Formula; Space group; Method; Result
Tl2AgBrCl3; Amm2; r²SCAN+rVV10; "first-neighbor distance r(Ag–Cl) 2.44 Å; first-neighbor distance r(Ag–Br) 2.56 Å; first-neighbor distance r(Tl–Cl) 3.25 Å"
TiRuIrPt; Pmmm; DFT (r2SCAN); mean ε2 over 800–2500 nm (interband only, no Drude term) 32
LaMgRu; P-62m; DFT (r2SCAN); atomic volume 22.0 Å³/atom
La2NiCu3As4; P-4m2; DFT (r2SCAN); "ħω_p 4.21 eV; rms Fermi velocity ⟨v_F²⟩^(1/2) 6.63 ×10⁵ m/s; product of resistivity and mean free path 20.8 ×10⁻¹⁶ Ω m²; minimum unscreened plasma frequency 2.07 eV; largest intraband plasma frequency 4.94 eV; figure of merit ρλ along the optimal transport axis 15.8 ×10⁻¹⁶ Ω m²"
CeNaS2; R-3m; DFT (r2SCAN); "zz component of the Na electric-field-gradient tensor in its principal axis system -0.011 ×10²¹ V/m²; Na-site field-gradient asymmetry parameter 0.00; Na quadrupolar coupling magnitude 0.028 MHz; highest-frequency Na NQR line 0.014 MHz; zz component of the S electric-field-gradient tensor in its principal axis system 0.085 ×10²¹ V/m²; S-site field-gradient asymmetry parameter 0.00"
Ca6PtZn5; Cmmm; DFT (r2SCAN); "C_abs/V of a small sphere in water (400–700 nm) 37 μm²/μm³; C_abs/V of a small sphere in water (700–1350 nm) 4.2 μm²/μm³"
As4Ni3PdTiZr2; Pm; DFT (r2SCAN); "Zr 4d orbital occupancy per atom 3.2; occupied Zr 4d band centre relative to E_F -3.05 eV; Ti 3d orbital occupancy per atom 3.0; occupied Ti 3d band centre relative to E_F -2.25 eV; Ni 3d orbital occupancy per atom 8.9; occupied Ni 3d band centre relative to E_F -2.17 eV"
AgBi2O6Rh; R3; DFT (r2SCAN); K_0 113 GPa
CrN; P63/mmc; DFT (r2SCAN); "interband imaginary permittivity ε″ at 0.5 eV 16; interband imaginary permittivity ε″ at 0.75 eV 15; interband imaginary permittivity ε″ at 1 eV 17; interband imaginary permittivity ε″ at 1.25 eV 15; interband imaginary permittivity ε″ at 1.5 eV 16; interband imaginary permittivity ε″ at 2 eV 14"
tetragonal BaNi2As2; I4/mmm; DFT (r2SCAN); maximum ρλ over the transport axes 30.0 ×10⁻¹⁶ Ω m²
Cu9PdPt2; P4/mmm; DFT (r2SCAN); "ħω_p 6.47 eV; rms Fermi velocity ⟨v_F²⟩^(1/2) 7.12 ×10⁵ m/s; product of resistivity and mean free path 9.33 ×10⁻¹⁶ Ω m²; minimum unscreened plasma frequency 6.41 eV; largest intraband plasma frequency 6.50 eV; figure of merit ρλ along the optimal transport axis 9.28 ×10⁻¹⁶ Ω m²"
CdRhTb4; F-43m; DFT (r2SCAN); "stiffness matrix element C11 101 GPa; stiffness matrix element C12 43.4 GPa; stiffness matrix element C44 29.3 GPa"